First-principles data

HSE06 predicts that Sr$_4$Cu$_2$O$_7$ [Cmmm] has a calculated band gap of 1.9 eV.

r²SCAN+U+rVV10 gives the (0001) surface of Mg$_2$Ni$_2$Ta$_2$O$_9$ [P-3c1] a semilocal electron affinity of 1.85 eV and a semilocal ionisation energy of 5.84 eV.

RPBE gives the (011) surface of SnMo$_5$O$_8$ [P2$_1$/c] an adsorption energy of H by RPBE of -0.11 eV.

r2SCAN predicts that LiGdCu$_2$P$_2$ [P-3m1] has an energy of formation of -0.9 eV per atom.